Simulation summary

- aluminium sulphide (space group Cc): r2SCAN root-mean-square displacement of Al along one axis at 298 K 0.096 Å, root-mean-square displacement of S along one axis at 298 K 0.103 Å
- TeS (space group P2_12_12_1): r²SCAN+rVV10 root-mean-square displacement of Te along one axis at 298 K 0.175 Å, root-mean-square displacement of S along one axis at 298 K 0.194 Å
- Ti2O9P2 (space group P-1): r2SCAN root-mean-square displacement of Ti along one axis at 298 K 0.087 Å, root-mean-square displacement of P along one axis at 298 K 0.085 Å, root-mean-square displacement of O along one axis at 298 K 0.113 Å
- Al3InN4 (space group Cm): r2SCAN root-mean-square displacement of In along one axis at 298 K 0.061 Å, root-mean-square displacement of Al along one axis at 298 K 0.059 Å, root-mean-square displacement of N along one axis at 298 K 0.062 Å
- CdGa4Sb4S (space group R3m): r²SCAN+rVV10 root-mean-square displacement of Cd along one axis at 298 K 0.129 Å, root-mean-square displacement of Ga along one axis at 298 K 0.112 Å, root-mean-square displacement of Sb along one axis at 298 K 0.105 Å, root-mean-square displacement of S along one axis at 298 K 0.110 Å
- Ag2CdSnTe2Se2 (space group Fmm2): r²SCAN+rVV10 root-mean-square displacement of Ag along one axis at 298 K 0.219 Å, root-mean-square displacement of Cd along one axis at 298 K 0.168 Å, root-mean-square displacement of Sn along one axis at 298 K 0.127 Å, root-mean-square displacement of Te along one axis at 298 K 0.160 Å, root-mean-square displacement of Se along one axis at 298 K 0.150 Å
- ZnCd5O6 (space group C2/m): r2SCAN root-mean-square displacement of Cd along one axis at 298 K 0.077 Å, root-mean-square displacement of Zn along one axis at 298 K 0.090 Å, root-mean-square displacement of O along one axis at 298 K 0.092 Å
- POF (space group P2_1): r²SCAN+rVV10 root-mean-square displacement of P along one axis at 298 K 0.158 Å, root-mean-square displacement of O along one axis at 298 K 0.168 Å, root-mean-square displacement of F along one axis at 298 K 0.203 Å
- Hg2MgTe3 (space group Cmc2_1): r²SCAN+rVV10 root-mean-square displacement of Mg along one axis at 298 K 0.155 Å, root-mean-square displacement of Hg along one axis at 298 K 0.203 Å, root-mean-square displacement of Te along one axis at 298 K 0.149 Å
- W2NiMgO8 (space group P1): r²SCAN+U root-mean-square displacement of Mg along one axis at 298 K 0.077 Å, root-mean-square displacement of Ni along one axis at 298 K 0.071 Å, root-mean-square displacement of W along one axis at 298 K 0.059 Å, root-mean-square displacement of O along one axis at 298 K 0.078 Å
- GaPSe2S2 (space group P1): r²SCAN+rVV10 root-mean-square displacement of Ga along one axis at 298 K 0.104 Å, root-mean-square displacement of P along one axis at 298 K 0.095 Å, root-mean-square displacement of Se along one axis at 298 K 0.112 Å, root-mean-square displacement of S along one axis at 298 K 0.115 Å
- AlAgSeS (space group Cc): r2SCAN root-mean-square displacement of Ag along one axis at 298 K 0.171 Å, root-mean-square displacement of Al along one axis at 298 K 0.105 Å, root-mean-square displacement of Se along one axis at 298 K 0.115 Å, root-mean-square displacement of S along one axis at 298 K 0.113 Å
- Mn2TiSe4 (space group Cm): r2SCAN root-mean-square displacement of Mn along one axis at 298 K 0.112 Å, root-mean-square displacement of Ti along one axis at 298 K 0.109 Å, root-mean-square displacement of Se along one axis at 298 K 0.093 Å
- Zn4CdTe4S (space group Imm2): r²SCAN+rVV10 root-mean-square displacement of Cd along one axis at 298 K 0.130 Å, root-mean-square displacement of Zn along one axis at 298 K 0.124 Å, root-mean-square displacement of Te along one axis at 298 K 0.108 Å, root-mean-square displacement of S along one axis at 298 K 0.109 Å
- TiLiKF6 (space group P312): r2SCAN root-mean-square displacement of K along one axis at 298 K 0.148 Å, root-mean-square displacement of Li along one axis at 298 K 0.153 Å, root-mean-square displacement of Ti along one axis at 298 K 0.118 Å, root-mean-square displacement of F along one axis at 298 K 0.157 Å
- MnP2O8 (space group C2/c): r²SCAN+U root-mean-square displacement of Mn along one axis at 298 K 0.067 Å, root-mean-square displacement of P along one axis at 298 K 0.067 Å, root-mean-square displacement of O along one axis at 298 K 0.093 Å
- kieserite (MgSO4·H2O): r2SCAN root-mean-square displacement of Mg along one axis at 298 K 0.087 Å, root-mean-square displacement of H along one axis at 298 K 0.161 Å, root-mean-square displacement of S along one axis at 298 K 0.079 Å, root-mean-square displacement of O along one axis at 298 K 0.105 Å
- MnLaBa2Se5 (space group Cmc2_1): r²SCAN+rVV10 root-mean-square displacement of Ba along one axis at 298 K 0.114 Å, root-mean-square displacement of La along one axis at 298 K 0.108 Å, root-mean-square displacement of Mn along one axis at 298 K 0.127 Å, root-mean-square displacement of Se along one axis at 298 K 0.123 Å
- IrRhMg2O8 (space group Cmmm): r2SCAN root-mean-square displacement of Mg along one axis at 298 K 0.073 Å, root-mean-square displacement of Rh along one axis at 298 K 0.055 Å, root-mean-square displacement of Ir along one axis at 298 K 0.053 Å, root-mean-square displacement of O along one axis at 298 K 0.076 Å
- RhCrBr6 (space group C2): r²SCAN+U+rVV10 root-mean-square displacement of Cr along one axis at 298 K 0.103 Å, root-mean-square displacement of Rh along one axis at 298 K 0.096 Å, root-mean-square displacement of Br along one axis at 298 K 0.119 Å
- ZnLi2GeS4 (space group Pc): r2SCAN root-mean-square displacement of Li along one axis at 298 K 0.142 Å, root-mean-square displacement of Zn along one axis at 298 K 0.113 Å, root-mean-square displacement of Ge along one axis at 298 K 0.093 Å, root-mean-square displacement of S along one axis at 298 K 0.107 Å
- PtP2S6 (space group C2): r²SCAN+rVV10 root-mean-square displacement of Pt along one axis at 298 K 0.082 Å, root-mean-square displacement of P along one axis at 298 K 0.089 Å, root-mean-square displacement of S along one axis at 298 K 0.104 Å
- stannic pyrophosphate (space group P2_1/c): r2SCAN root-mean-square displacement of Sn along one axis at 298 K 0.069 Å, root-mean-square displacement of P along one axis at 298 K 0.071 Å, root-mean-square displacement of O along one axis at 298 K 0.101 Å
- MnZn2Se3 (space group Cc): r2SCAN root-mean-square displacement of Zn along one axis at 298 K 0.118 Å, root-mean-square displacement of Mn along one axis at 298 K 0.118 Å, root-mean-square displacement of Se along one axis at 298 K 0.104 Å
- Y2CrVO8 (space group F222): r²SCAN+U root-mean-square displacement of Y along one axis at 298 K 0.069 Å, root-mean-square displacement of Cr along one axis at 298 K 0.067 Å, root-mean-square displacement of V along one axis at 298 K 0.065 Å, root-mean-square displacement of O along one axis at 298 K 0.095 Å
- GdNO5H2 (space group P2_1): r²SCAN+rVV10 root-mean-square displacement of Gd along one axis at 298 K 0.076 Å, root-mean-square displacement of N along one axis at 298 K 0.099 Å, root-mean-square displacement of H along one axis at 298 K 0.160 Å, root-mean-square displacement of O along one axis at 298 K 0.111 Å
- R-Nb2O5 (space group C2/m): r2SCAN root-mean-square displacement of Nb along one axis at 298 K 0.061 Å, root-mean-square displacement of O along one axis at 298 K 0.094 Å
- InSbS (space group Cm): r²SCAN+rVV10 root-mean-square displacement of In along one axis at 298 K 0.121 Å, root-mean-square displacement of Sb along one axis at 298 K 0.114 Å, root-mean-square displacement of S along one axis at 298 K 0.125 Å
- Ga2CuAsS2 (space group I-4m2): r2SCAN root-mean-square displacement of Cu along one axis at 298 K 0.122 Å, root-mean-square displacement of Ga along one axis at 298 K 0.094 Å, root-mean-square displacement of As along one axis at 298 K 0.088 Å, root-mean-square displacement of S along one axis at 298 K 0.090 Å
- FeCd2GeO4 (space group P1): r²SCAN+U root-mean-square displacement of Cd along one axis at 298 K 0.115 Å, root-mean-square displacement of Fe along one axis at 298 K 0.100 Å, root-mean-square displacement of Ge along one axis at 298 K 0.078 Å, root-mean-square displacement of O along one axis at 298 K 0.102 Å
- CoRuF6 (space group R-3): r²SCAN+U root-mean-square displacement of Co along one axis at 298 K 0.092 Å, root-mean-square displacement of Ru along one axis at 298 K 0.082 Å, root-mean-square displacement of F along one axis at 298 K 0.116 Å
- SrNi2F8 (space group C2): r²SCAN+U root-mean-square displacement of Sr along one axis at 298 K 0.103 Å, root-mean-square displacement of Ni along one axis at 298 K 0.080 Å, root-mean-square displacement of F along one axis at 298 K 0.112 Å